Computed values

We ran DFT-r2SCAN on Pt substituting for Pd in PdAu2Zn5 (C2/m) (1 in 4) and found that its substitution energy is -0.18 eV.
We ran DFT-HSE06 on selenium incorporated on the oxygen sublattice (Se_O) in orthorhombic RaPdO2 (#63) (sublattice concentration 1/16) and found that its substitution energy is 1.49 eV.